| Formula | Symmetry | Case | Functional | Remark | m_e* [m_0] |
|---|---|---|---|---|---|
| monoclinic LiAg3Cl4 | C2/m | - | GGA-PBEsol | - | 0.30 |
| rhombohedral ordered In0.5Al0.5P | R3m | +1.2% uniaxial strain along [11-20] | r²SCAN | - | 0.37 |
| monoclinic Al2TaVO8 | Cm | - | r2SCAN+rVV10 | doubtful | 3.38 |
| tetragonal Hf2N2O | I4/mmm | - | GGA-PBEsol | doubtful | 0.31 |
| GeWO5 | I4mm | at 4 GPa | GGA-PBE | doubtful | 1.11 |
| orthorhombic disodium molybdate (Na2MoO4) | Cmcm | on the lattice of Na2CrO4 | GGA-PBE | - | 4.02 |
| GeC3O8 | C2 | +4.5% biaxial strain in the (001) plane | r²SCAN | - | 0.86 |
| rhombohedral ordered K0.5Na0.5NbO3 | R3m | - | GGA-PBE | doubtful | 0.85 |